r²SCAN-D4/SMD//B3LYP-D4 with no outer waters run on aqueous conversion of [WO2(OH)2(H2O)2] (distorted octahedral, singlet) to [WO2(OH)2] (tetrahedral, singlet), liquid water as the balancing species (remark: not checked against measurements) finished: standard Gibbs energy change at 25 °C = 8.2 kJ/mol